DFT results

RhAg2F8 (No. 12), (001) surface, 8.7 Å film by HSE06 (remark: doubtful) → ionization potential 8.49 eV
GeBiTe3 (No. 162), free-standing 2D crystal, 3 layers by r²SCAN+D3(BJ)-ATM → ionization potential 5.16 eV
CdSnWO6 (No. 102), (100) surface, 4.8 Å film by GAM → ionization potential 7.17 eV
CsMgBi (No. 129), (100) surface, 12.5 Å film by BLYP+D3(BJ) → ionization potential 2.50 eV
Hf2CN4 (No. 164), (10-11) surface, 14.2 Å film by vdW-DF-C09 → ionization potential 5.54 eV
K3F2Br (No. 71), (100) surface, 10.7 Å film by WC → ionization potential 4.50 eV
LiAuH2 (No. 166), (11-20) surface, 7.8 Å film by r²SCAN+D3(BJ)-ATM → ionization potential 4.86 eV
Al4PAsSb2 (No. 156), (11-20) surface, 4.1 Å film by r2SCAN → ionization potential 5.70 eV
YFBr2, sheet by LDA → ionization potential 7.44 eV
BaScAuSe3 (No. 11), (010) surface, 6.1 Å film by TASK → ionization potential 4.45 eV
CdHgSSe (No. 156), (11-20) surface, 10.6 Å film by HSE06 → ionization potential 6.10 eV
PtSn2Nb2S10 (No. 8), free-standing 2D crystal, 1 layer by r²SCAN+rVV10 → ionization potential 5.83 eV